DFT results

HSE06 run on monoclinic B2Al2P3Sb [Cm] finished: V/N = 17.4 Å³ per atom